We ran HSE06 hybrid DFT on GaAlPBi in Pmm2 and found that its conduction-band effective mass is 0.05 m₀. When ZnMg4Se2Te3 in I-4m2 is calculated with r2SCAN meta-GGA, the conduction-band effective mass is 0.20 m₀. When B4P2AsSb in Amm2 is calculated with WC (remark: doubtful), the conduction-band effective mass is 0.33 m₀. We ran PBEsol+D3(BJ) on Au2In2TeSe3 in C2 and found that its conduction-band effective mass is 0.21 m₀. When CsRbAlGaS4 in C2 is calculated with optB88-vdW, the conduction-band effective mass is 0.37 m₀. We ran WC on GaAlB2N4 in Amm2 and found that its conduction-band effective mass is 0.49 m₀. We ran HSE12 on AgAl2O3Br in Cm and found that its conduction-band effective mass is 0.36 m₀. When SrHfV2O8 in C2/m is calculated with BLYP+U, the conduction-band effective mass is 1.20 m₀. We ran HSE06 hybrid DFT on Zn5S4Te in I-4m2 and found that its conduction-band effective mass is 0.19 m₀. We ran rMS-RPBEl on calcium indate (CaIn2O4) in P21/m and found that its conduction-band effective mass is 0.33 m₀. We ran r2SCAN meta-GGA on CsRbNaAlH6 in F-43m and found that its conduction-band effective mass is 0.40 m₀. When Be3Zn3SeTe5 in P3m1 is calculated with r2SCAN meta-GGA, the conduction-band effective mass is 0.22 m₀. We ran rMS-RPBEl on BaPbTe2 in R-3m and found that its conduction-band effective mass is 0.23 m₀. When Zn2SnGeN4 in I-4 is calculated with DFT-LDA, the conduction-band effective mass is 0.14 m₀. When CdGeTeO6 in P312 is calculated with r²SCAN+rVV10, the conduction-band effective mass is 0.28 m₀. We ran revTPSS on Ga2BP3 in P3m1 and found that its conduction-band effective mass is 0.36 m₀. When Pb2Hg2Se3Te in R3m is calculated with r2SCAN meta-GGA, the conduction-band effective mass is 0.15 m₀. When MgHgS2 in R-3m is calculated with PBEsol+D3(BJ), the conduction-band effective mass is 0.26 m₀. When Sc2HfO5 in C2/c is calculated with DFT (PBEsol) (remark: doubtful), the conduction-band effective mass is 1.67 m₀. When Se2PtS6 in C2/m is calculated with r²SCAN+D3(BJ), the conduction-band effective mass is 0.49 m₀. When KVBr5Cl in Imm2 is calculated with DFT-LDA, the conduction-band effective mass is 1.10 m₀. When Na5InO4 in P2/m is calculated with mBEEF, the conduction-band effective mass is 0.32 m₀. When ScInN2 in R-3m is calculated with DFT-LDA, the conduction-band effective mass is 0.40 m₀. When B2NP in I-42d is calculated with DFT (PBEsol), the conduction-band effective mass is 0.33 m₀. We ran DFT (PBEsol) on FrCsAgGaF6 in F-43m and found that its conduction-band effective mass is 0.41 m₀. When Sr3W2O9 in R-3m is calculated with DFT (PBEsol), the conduction-band effective mass is 0.71 m₀. We ran r2SCAN meta-GGA on CuScTe2 in R3m and found that its conduction-band effective mass is 1.84 m₀. We ran TASK on CuZnScSe3 in Cm and found that its conduction-band effective mass is 1.12 m₀. We ran r2SCAN meta-GGA on Si2Se3S in C2 and found that its conduction-band effective mass is 0.50 m₀. When Mg2Cd3ZnS6 in C222 is calculated with DFT-LDA, the conduction-band effective mass is 0.16 m₀. When Na2PdS2 in Cmc21 is calculated with r2SCAN meta-GGA, the conduction-band effective mass is 0.70 m₀. When TiGeO4 in I-4m2 is calculated with r2SCAN meta-GGA (remark: doubtful), the conduction-band effective mass is 1.11 m₀.